Computed values

| formula | space group | system | functional | longest distance from Pd to its first shell of neighbours [Å] | mean transverse strain [%] |
|---|---|---|---|---|---|
| PtPdGe2 | Pmn21 | -1% uniaxial strain along [100] | PBE | 3.024 | 0.368 |